Pd3Au4Al4 in Immm, No. 71 by r²SCAN => spectral position of the reflectivity minimum 610 nm, reflectance at the dip minimum 54 %
MnAuBr6 in C2/m, No. 12 by r2SCAN+U+rVV10 => average spin moment per Mn atom including induced moments 4 Bohr magnetons
GdB6O9(OH)3 in R3c by r²SCAN => calculated E_gap 5.27 eV
Pb(SH)Br in C2/m, No. 12 by r2SCAN+rVV10 shifted to the HSE06 gap => n at 589 nm along the indicatrix axis 26° from the crystallographic c axis 2.49, refractive index at 589 nm for light polarized at 53° to a 2.51, nb(589 nm) 2.57
La4Si2O7S3 in I4_1/amd, No. 141 by r²SCAN => EFG tensor eigenvalue Vzz for Si -2.58 ×10²¹ V/m², η of the EFG at Si 0.90
V3Ru4Ge in Pmmm by r²SCAN => interband contribution to ε2 at 3 eV 30, interband contribution to ε2 at 5 eV 12
La3Pt2Ga3 in P-62m, No. 189 by r²SCAN => PDOS(EF) of lanthanum 5d orbitals per eV per atom of La 0.69, PDOS(EF) of lanthanum 4f orbitals per eV per atom of La 0.12, PDOS(EF) of platinum 5d orbitals per eV per atom of Pt 0.19, PDOS(EF) of gallium 4s orbitals per eV per atom of Ga 0.046, PDOS(EF) of gallium 4p orbitals per eV per atom of Ga 0.68
C9H11NO5S in P21 by r2SCAN+rVV10 => calculated E_gap 4.58 eV
Tl2MnIn2Cl6 in C2/m, No. 12 by r2SCAN+U+rVV10 => energy separation to the next valence band of the same spin 0.00 eV
K2YbMgAs2 in P-4m2 by r2SCAN+rVV10 shifted to the HSE06 gap => ordinary index no at 589 nm (E ⊥ c) 2.78, refractive index nc at 589 nm 2.65
Ba8As5H in I-4 by r2SCAN with spin–orbit coupling => valence-band spin splitting 72 meV, linear spin-splitting coefficient for holes 0.38 eV Å, conduction-band spin splitting 0.00 meV
Rb2Zr(IO3)6 in R-3, No. 148 by r²SCAN => elastic constant C15 7.0 GPa
Hf3AuC2 in P6_3/mmc, No. 194 by r²SCAN => plasma frequency 3.84 eV, rms electron group velocity at EF 3.72 ×10⁵ m/s, figure of merit ρ0λ 14.0 ×10⁻¹⁶ Ω m², plasma frequency along the direction where it is lowest 3.38 eV, maximum plasma frequency 4.06 eV, ρλ product along the best axis 13.0 ×10⁻¹⁶ Ω m²
YRuSb2 in P4/nmm, No. 129 by r²SCAN (remark: metallic, and in good metals electrons carry most of the heat) => bulk/shear modulus ratio 1.79, longitudinal wave velocity 4.42 km/s, transverse elastic wave velocity vt 2.50 km/s, average sound velocity 2.78 km/s, characteristic Debye temperature Θ 291 K, lower limit of lattice thermal conductivity 0.65 W m⁻¹ K⁻¹
Ni2FePaO6 in R3 by HSE06 => magnitude of the largest Fe magnetic moment within atomic spheres 4.04 Bohr magnetons, magnitude of the largest Ni magnetic moment within atomic spheres 1.69 Bohr magnetons, magnitude of the largest O magnetic moment within atomic spheres 0.11 Bohr magnetons
BaNiPdAs2 in I-4m2, No. 119 by r²SCAN => Bader partial charge averaged over Ba sites 1.33 e, Bader partial charge averaged over Ni sites 0.08 e, Bader partial charge averaged over Pd sites -0.32 e, Bader partial charge averaged over As sites -0.55 e
Sr2NiCu3Sn4 in P-4m2, No. 115 by r²SCAN => interband contribution to ε2 at 0.5 eV 59, interband contribution to ε2 at 0.75 eV 39, interband contribution to ε2 at 1 eV 23, interband contribution to ε2 at 1.25 eV 30, interband contribution to ε2 at 1.5 eV 16, interband contribution to ε2 at 2 eV 8.9
Ni5AuZn6 in Cmmm by r²SCAN => calculated E_gap 0.00 eV
Nb3MoIr4 in Pmmm by r²SCAN => unscreened free-carrier plasma energy ħω_p 6.52 eV, smallest principal value of unscreened ħω_p 5.96 eV, position of the lowest plasmon resonance 13.39 eV, opaque-surface solar absorptance α_sol 37 %, visible light transmission (VLT) through a 10 nm film 14 %, width of the photon-energy range with hyperbolic dispersion 0.00 eV
Sr2LaF7 in P3m1, No. 156 by r2SCAN with spin–orbit coupling => bandgap (r2SCAN, SOC included) 6.33 eV
C16H22CdN4O8 in P-1, No. 2 by r2SCAN+rVV10 => bulk/shear modulus ratio 2.70, longitudinal wave velocity 4.49 km/s, transverse elastic wave velocity vt 2.23 km/s, average sound velocity 2.51 km/s, characteristic Debye temperature Θ 357 K, lower limit of lattice thermal conductivity 1.1 W m⁻¹ K⁻¹
YBi2O4Te in P4/mmm by r²SCAN => L* 44, redness (a*) 3, CIELAB b* (+ yellow, − blue) -14, CIELAB chroma C* 14
Pd6Cu5S in Immm, No. 71 by r²SCAN => Bader partial charge averaged over Pd sites -0.14 e, Bader partial charge averaged over Cu sites 0.24 e, Bader partial charge averaged over S sites -0.36 e
TiNiSn in Pnma, No. 62 by r²SCAN => bulk resistivity times mean free path along the axis where the product is largest 26.8 ×10⁻¹⁶ Ω m²